Computed values

According to revPBE0, Cu2Ag2TiTe4 (space group C2) (remark: doubtful: it includes the strain energy of another functional's geometry) has a mixing enthalpy with respect to I-42m Cu4TiTe4 and I-42m Ag4TiTe4 of 2.580 meV/atom.